When LaCo₂Ga₂B (space group P4/mmm) is calculated with DFT-HSE06, the compression modulus is 116 GPa.
When Ge3Pb3C2 (space group R3m) is calculated with DFT-PBEsol, the compression modulus is 60 GPa.
We ran DFT-PBEsol on CsInH₄ (space group F4̄3m) and found that its compression modulus is 8 GPa.
We ran optB88-vdW on Hf₃SeS₅ (space group R3) and found that its compression modulus is 41 GPa.
We ran DFT-PBEsol on NaLa₂FeO₆ (space group R3̄) and found that its compression modulus is 112 GPa.
When SrYAl₄ (space group F4̄3m) is calculated with DFT (LDA), the compression modulus is 71 GPa.
We ran PET-OMat-S (machine-learned potential) on La₃ZnN₃ (space group P4/mmm) and found that its compression modulus is 107 GPa.
We ran PET-OMat-S (machine-learned potential) on ScIrCoIn (space group F4̄3m) and found that its compression modulus is 153 GPa.
When BaSr₂Cu₆Ga₃ (space group C2/m) is calculated with MACE-MPA-0 (machine-learned potential), the compression modulus is 46 GPa.
When B₆NP₅ (space group Pmm2) is calculated with DFT-PBEsol, the compression modulus is 183 GPa.
We ran DFT-PBEsol on Bi2OSe2 (space group Cmc21) and found that its compression modulus is 46 GPa.
When ordered Zr₀.₅Ti₀.₅N (space group Pmmn) is calculated with PET-OMAD-S (machine-learned potential), the compression modulus is 247 GPa.